With r²SCAN, we obtain for gallium-site calcium in wurtzite gallium nitride a distance from the Ca atom to its nearest neighbour, N (charge 0) of 2.20 Å, a displacement of the Ca atom from the lattice site (charge 0) of 0.16 Å, a distance from the Ca atom to its nearest neighbour, N (charge -1) of 2.20 Å and a displacement of the Ca atom from the lattice site (charge -1) of 0.02 Å.
With DD-RSH-CAM, we obtain for silicon-site calcium in β-silicon nitride (remark: this charge state isn't settled) a distance from the Ca atom to its nearest neighbour, N (charge -1) of 2.20 Å, a displacement of the Ca atom from the lattice site (charge -1) of 2.07 Å, a distance from the Ca atom to its nearest neighbour, N (charge -2) of 2.11 Å and a displacement of the Ca atom from the lattice site (charge -2) of 0.18 Å.